Task: estimate the HSE06-D3//r2SCAN+rVV10 result for CF(ads) on surface-fluorinated monoclinic-phase HfO2(-111) with 18.3 F per 100 Å² (coverage 0.76 per nm², reacted: CF2 (with F from the surface, on Hf)) (remark: not checked against measurements; the surface is metastable, as it has a lower form; other products may be lower).
Answer: reactive adsorption energy E_ads vs. gas-phase adsorbate (more negative = stronger binding) -1.28 eV

Q: What does RPBE-D3//r2SCAN+rVV10 give for CH2 on 1 ML H-capped Si(111) (one H atop each top Si) (coverage 0.87 per nm², reacted: CH3 (with H from the surface, on Si)) (remark: not checked against measurements)?
A: The reactive adsorption energy E_ads vs. gas-phase adsorbate (more negative = stronger binding) is -4.78 eV.

Task: estimate the rev-vdW-DF2//r2SCAN+rVV10 result for Sn(NMe2)4 adsorbed on α-cristobalite SiO2(101) with 4.9 Si-CH3 per nm² (coverage 0.61 per nm², reacted: split into SnC7H21N3 (with CH3 from the surface, unbound) and C2H6N (on Si), 1 Sn-N bond opened) (remark: not checked against measurements; other products may be lower).
Answer: reactive adsorption energy E_ads vs. gas-phase adsorbate (more negative = stronger binding) -1.46 eV

Q: What does rev-vdW-DF2//r2SCAN+rVV10 give for trifluoroacetylacetone (enol) adsorbed on Si0.5Ge0.5(100)-(2×1), with one H on each dimer atom (coverage 0.82 per nm², reacted: C5H6O2F3 (with H from the surface, on Si)) (remark: not checked against measurements; one random arrangement of the alloy; other products may be lower)?
A: The reactive adsorption energy E_ads vs. gas-phase adsorbate (more negative = stronger binding) is -1.10 eV.

Q: What does rev-vdW-DF2 give for MeSO3H adsorbed on bare TiN(100) (coverage 0.86 per nm², reacted: split into CH3SO2 (on Ti) and OH (on Ti), 1 S-O bond opened) (remark: the same calculation in r2SCAN+rVV10 missed its lab check; other products may be lower)?
A: The reactive adsorption energy E_ads vs. gas-phase adsorbate (more negative = stronger binding) is -3.79 eV.

Q: What does HSE06-D3//r2SCAN+rVV10 give for HCHO/a-Al2O3 with 7.2 surface OH groups per nm² (coverage 0.90 per nm², reacted: CH3O2 (with OH from the surface, on Al)) (remark: not checked against measurements; one small patch, and a learned potential made the glass; the surface is metastable, as it has a lower form; other products may be lower)?
A: The reactive adsorption energy E_ads vs. gas-phase adsorbate (more negative = stronger binding) is -1.08 eV.

Q: What does rev-vdW-DF2//r2SCAN+rVV10 give for Si2Cl6 on AlN(0001), top Al atoms three-quarters NH2-terminated and one-quarter NH3-terminated (coverage 1.00 per nm², reacted: split into Si2NH2Cl5 (with NH2 from the surface, unbound) and Cl (on Al), 1 Si-Cl bond opened) (remark: not checked against measurements; the slab has an unscreened polarization field; other products may be lower)?
A: The reactive adsorption energy E_ads vs. gas-phase adsorbate (more negative = stronger binding) is -1.34 eV.